DFT (r2SCAN) run on KNb(BO3)2 (R-3c) finished: ε_∞ = 3.46
DFT (r2SCAN) run on SbAsO3 (Cc) finished: ε_∞ = 4.07
DFT (r2SCAN) run on NaZn4As3 (R-3m) finished: ε_∞ = 12.05, lowest zone-center optical phonon frequency = 37 cm⁻¹, wavenumber of the highest vibrational mode at the Brillouin zone center with TO–LO splitting = 255 cm⁻¹
DFT-PBEsol run on LaOBr (P4/nmm) finished: ε_∞ = 4.91, lowest zone-center optical phonon frequency = 92 cm⁻¹, wavenumber of the highest vibrational mode at the Brillouin zone center with TO–LO splitting = 520 cm⁻¹, mean wavenumber of the polar vibrational modes = 124 cm⁻¹
DFT (r2SCAN) run on NbO2F (Pmma) finished: ε_∞ = 4.43, minimum optical vibrational frequency = -85 cm⁻¹, wavenumber of the highest vibrational mode at the Brillouin zone center with TO–LO splitting = 1018 cm⁻¹, maximum principal refractive index n_max = 2.36, largest principal value of Z*(Nb) = 10.18 e
DFT (r2SCAN) run on Ga4GeS4 (Pa-3) finished: ε_∞ = 7.48
DFT (r2SCAN) run on K2PdTe2 (Immm) finished: ε_∞ = 7.05
DFT (r2SCAN) run on Li3(N3)Br2 (C2/m) finished: ε_∞ = 3.03, minimum optical vibrational frequency = 73 cm⁻¹, wavenumber of the highest vibrational mode at the Brillouin zone center with TO–LO splitting = 2228 cm⁻¹, frequency of Li vibrating in phase with its periodic images = 239 cm⁻¹